Simulation summary

[HSE12] In3 Ir2 Mg3 Rh1 (P-62m, No. 189): D(E) averaged from about 0.4 eV below to about 0.4 eV above EF = 0.286 states/eV per atom
[GGA-PBEsol] Ir2PtNiAl4 (P4mm), neutral Ni-on-Ir antisite (8-fold site), 32-atom cell: D(E) averaged from about 0.4 eV below to about 0.4 eV above EF = 0.318 states/eV per atom
[r²SCAN] Pt3 Ru1 Y4 (P4/mmm, No. 123), neutral V_Pt center (site 2 of 2), 32 atoms per supercell: D(E) averaged from about 0.4 eV below to about 0.4 eV above EF = 0.463 states/eV per atom
[r²SCAN] Mn2 Nb1 S6, O_S center (next to 1 Mn and 2 Nb) in a sheet, site fraction 1/18: D(E) averaged from about 0.4 eV below to about 0.4 eV above EF = 0.283 states/eV per atom, spin polarization near the Fermi level = -34.96 %, highest spin magnetic moment among all atomic sites = 2.970 Bohr magnetons